pre-reaction complex of the gas-phase oxidative addition CuCl + CH3CH2I → Cu(C2H5)ClI, singlet state
functional: ωB97X-D3(BJ)
entropy at 298 K and 1 bar relative to the separated reactants: -132.4 J/(mol K)
total Hirshfeld charge on the first reactant's atoms: -0.25 e

product adduct in the gas-phase ligand-exchange reaction of RhCl(PF3)2 with Al(CH3)3 to give Rh(CH3)(PF3)2 and Al(CH3)2Cl, singlet state
functional: ωB97X-D3(BJ)
entropy at 298 K and 1 bar relative to the separated reactants: -197.8 J/(mol K)
Rh-Al distance (additional bond between the two reactants): 2.33 Å
Rh-Al Mayer bond order (additional bond between the two reactants): 0.68
Rh-C distance (additional bond between the two reactants): 2.22 Å
Rh-C Mayer bond order (additional bond between the two reactants): 0.59
total Hirshfeld charge on the first reactant's atoms: -0.01 e

the product complex of the gas-phase abstraction TiCpCl3 + CH3 → TiCpCl2 + CH3Cl, doublet
functional: ωB97X-D3(BJ)
entropy at 298 K and 1 bar relative to the separated reactants: -143.4 J/(mol K)
total Hirshfeld charge on the first reactant's atoms: -0.16 e
net spin population on the first reactant's atoms: 1.00

pre-reactive complex for HfCl4 + Si(OCH3)(OSiH3)3 → Hf(OSi(OSiH3)3)Cl3 + CH3Cl (gas phase), singlet; second reactant: a molecular model of a methoxy group; surface modeled: silica
functional: ωB97X-D3(BJ)
entropy at 298 K and 1 bar relative to the separated reactants: -217.8 J/(mol K)
Hf-O distance (additional bond between the two reactants): 2.33 Å
Hf-O Mayer bond order (additional bond between the two reactants): 0.28
total Hirshfeld charge on the first reactant's atoms: -0.28 e

reactant complex of the gas-phase reaction Hf(CH3O)3Cp + Si(OH)(NH2)3 → Hf(OSi(NH2)3)(CH3O)2Cp + CH3OH, singlet; second reactant: a molecular model of a silanol on nitride; surface modeled: silicon nitride
functional: ωB97X-D3(BJ)
entropy at 298 K and 1 bar relative to the separated reactants: -225.1 J/(mol K)
Hf-N distance (additional bond between the two reactants): 2.44 Å
Hf-N Mayer bond order (additional bond between the two reactants): 0.34
total Hirshfeld charge on the first reactant's atoms: -0.09 e

the reactant complex of the gas-phase reaction Ru(EtCp)(dmpd) + C6H5OH → Ru(OC6H5)(dmpd) + EtCpH, singlet; second reactant: a molecular model of a phenolic hydroxyl; surface modeled: an oxidised carbon mask, or a resist; EtCpH: 1-ethylcyclopentadiene, dmpd: 2,4-dimethylpentadienyl
functional: ωB97X-D3(BJ)
entropy at 298 K and 1 bar relative to the separated reactants: -181.1 J/(mol K)
total Hirshfeld charge on the first reactant's atoms: 0.07 e

product complex of the gas-phase ligand exchange SiH(N(CH3)2)3 + AlH3 → SiH2(N(CH3)2)2 + AlH2(N(CH3)2), singlet state
functional: ωB97X-D3(BJ)
entropy at 298 K and 1 bar relative to the separated reactants: -179.0 J/(mol K)
N-Al distance (additional bond between the two reactants): 1.97 Å
N-Al Mayer bond order (additional bond between the two reactants): 0.59
total Hirshfeld charge on the first reactant's atoms: 0.10 e

reactant complex of the gas-phase reaction Si(CH3)2(N(CH3)2)2 + Si(O)(OSiH3)2 → Si(CH3)2(N(CH3)2)(OSi(OSiH3)2(N(CH3)2)), singlet; second reactant: a molecular model of a silanone, which is an Si=O; surface modeled: silica
functional: ωB97X-D3(BJ)
entropy at 298 K and 1 bar relative to the separated reactants: -228.7 J/(mol K)
total Hirshfeld charge on the first reactant's atoms: 0.44 e

gas-phase adduct of WOF4 with CH3OH preceding protonolysis to WO(CH3O)F3 and HF, singlet state
functional: ωB97X-D3(BJ)
entropy at 298 K and 1 bar relative to the separated reactants: -145.3 J/(mol K)
total Hirshfeld charge on the first reactant's atoms: -0.22 e

reactant complex of the gas-phase reaction Hf(CH3)2Cp2 + SiF(OH)(OSiH3)2 → Hf(OSiF(OSiH3)2)(CH3)Cp2 + CH4, singlet; second reactant: a molecular model of a silanol beside a fluoride; surface modeled: silica
functional: ωB97X-D3(BJ)
entropy at 298 K and 1 bar relative to the separated reactants: -189.7 J/(mol K)
total Hirshfeld charge on the first reactant's atoms: 0.04 e

product complex of the gas-phase reaction Hf(CH3O)(MeCp)2(CH3) + cyclo[NHSiH2NHSiH2] → Hf(cyclo[NSiH2NHSiH2])(MeCp)2(CH3) + CH3OH, singlet; second reactant: a molecular model of a silazane ring of two Si; surface modeled: silicon nitride
functional: ωB97X-D3(BJ)
remark: a structure keeps a stray imaginary mode
entropy at 298 K and 1 bar relative to the separated reactants: -177.9 J/(mol K)

association complex formed by GaF3 and AlH(CH3)2 in the gas phase before they exchange ligands to yield GaHF2 and Al(CH3)2F, singlet state
functional: ωB97X-D3(BJ)
entropy at 298 K and 1 bar relative to the separated reactants: -165.3 J/(mol K)
Ga-C distance (additional bond between the two reactants): 2.01 Å
Ga-C Mayer bond order (additional bond between the two reactants): 0.83
total Hirshfeld charge on the first reactant's atoms: -0.22 e

product complex of the gas-phase reaction Al(CH3CH(CH3)O)(CH3)2 + HOSiH2OSiH2OH → Al(OSiH2OSiH2OH)(CH3)2 + CH3CH(CH3)OH, singlet; path: proton relay through the neighboring OH; second reactant: a molecular model of a pair of neighbouring silanols; surface modeled: silica
functional: ωB97X-D3(BJ)
entropy at 298 K and 1 bar relative to the separated reactants: -222.6 J/(mol K)
total Hirshfeld charge on the first reactant's atoms: 0.14 e

gas-phase adduct of RhCl3 with N2H4 preceding protonolysis to Rh(NH2NH)Cl2 and HCl, singlet state
functional: ωB97X-D3(BJ)
remark: a ground state's spin is unsure
entropy at 298 K and 1 bar relative to the separated reactants: -179.8 J/(mol K)

complex formed by TaF5 and SiH3N(CH3)2 in the gas phase before they exchange ligands to produce Ta(N(CH3)2)F4 and SiH3F, singlet state
functional: ωB97X-D3(BJ)
entropy at 298 K and 1 bar relative to the separated reactants: -189.2 J/(mol K)
total Hirshfeld charge on the first reactant's atoms: -0.24 e

the reactant complex of the gas-phase reaction MoOF4 + SiH3NHSiH3 → MoO(N(SiH3)2)F3 + HF, singlet; second reactant: a molecular model of an imide bridge; surface modeled: silicon nitride
functional: ωB97X-D3(BJ)
entropy at 298 K and 1 bar relative to the separated reactants: -186.2 J/(mol K)
total Hirshfeld charge on the first reactant's atoms: -0.08 e

complex formed by InCl3 and SiH3N(CH3)2 in the gas phase before they exchange ligands to produce In(N(CH3)2)Cl2 and SiH3Cl, singlet state
functional: ωB97X-D3(BJ)
entropy at 298 K and 1 bar relative to the separated reactants: -167.6 J/(mol K)
total Hirshfeld charge on the first reactant's atoms: -0.29 e

an intermediate of the gas-phase oxidative addition Ru(chd)(CO)2 + HCl → RuH(chd)Cl(CO)2, singlet, with both the old and the new bonds; chd: 1,3-cyclohexadiene
functional: ωB97X-D3(BJ)
entropy at 298 K and 1 bar relative to the separated reactants: -133.8 J/(mol K)
total Hirshfeld charge on the first reactant's atoms: -0.02 e

association complex formed by TaI5 and Al(C2H5)3 in the gas phase before they exchange ligands to yield Ta(C2H5)I4 and Al(C2H5)2I, singlet state
functional: ωB97X-D3(BJ)
entropy at 298 K and 1 bar relative to the separated reactants: -197.8 J/(mol K)
Ta-H distance (shorter additional bond between the two reactants): 2.34 Å
Ta-H Mayer bond order (shorter additional bond between the two reactants): 0.12
Ta-H distance (longer additional bond between the two reactants): 2.35 Å
Ta-H Mayer bond order (longer additional bond between the two reactants): 0.12
total Hirshfeld charge on the first reactant's atoms: 0.18 e

reactant complex of the gas-phase protolysis SiH3N(CH3)2 + HCOOH → SiH2(N(CH3)2)(OCHO) + H2, singlet state
functional: ωB97X-D3(BJ)
entropy at 298 K and 1 bar relative to the separated reactants: -158.2 J/(mol K)
N-H distance (additional bond between the two reactants): 1.70 Å
N-H Mayer bond order (additional bond between the two reactants): 0.12
total Hirshfeld charge on the first reactant's atoms: 0.11 e

reactant complex of the gas-phase reaction Al(CH3CH(CH3)O)(CH3)2 + HOSiH2OSiH2OH → Al(OSiH2OSiH2OH)(CH3CH(CH3)O)(CH3) + CH4, singlet; second reactant: a molecular model of a pair of neighbouring silanols; surface modeled: silica
functional: ωB97X-D3(BJ)
entropy at 298 K and 1 bar relative to the separated reactants: -216.8 J/(mol K)
O-Si distance (additional bond between the two reactants): 1.92 Å
O-Si Mayer bond order (additional bond between the two reactants): 0.53
total Hirshfeld charge on the first reactant's atoms: 0.02 e

the product complex of the gas-phase silylation ZrF4 + SiH4 → Zr(SiH3)F3 + HF, singlet
functional: ωB97X-D3(BJ)
entropy at 298 K and 1 bar relative to the separated reactants: -109.3 J/(mol K)
total Hirshfeld charge on the first reactant's atoms: -0.09 e

reactant complex of the gas-phase reaction HN(CH3)2 + SiCl(OSiH3)3 → HCl + Si(OSiH3)3(N(CH3)2), singlet; second reactant: a molecular model of a chloride; surface modeled: silica
functional: ωB97X-D3(BJ)
entropy at 298 K and 1 bar relative to the separated reactants: -187.0 J/(mol K)
total Hirshfeld charge on the first reactant's atoms: 0.09 e

product adduct in the gas-phase ligand-exchange reaction of TiF4 with Si2H6 to give TiHF3 and SiH3SiH2F, singlet state
functional: ωB97X-D3(BJ)
entropy at 298 K and 1 bar relative to the separated reactants: -125.6 J/(mol K)
total Hirshfeld charge on the first reactant's atoms: -0.15 e